Calculated properties

* Nb2N2SO (P-1, no. 2): r2SCAN meta-GGA energy of mixing from NbNO and NbNS in the P21/c structure 55.16 meV/atom
* Nb4N4S3O (P1, no. 1): DFT-LDA (remark: doubtful: the cell and its end members may not have kept one structure) energy of mixing from NbNO and NbNS in the P21/c structure 80.39 meV/atom